Computed values

[r2SCAN-L] osmium palladium phosphide (OsPdP) in #216, with the lattice vectors of OsPdAs: computed band gap = 0.00 eV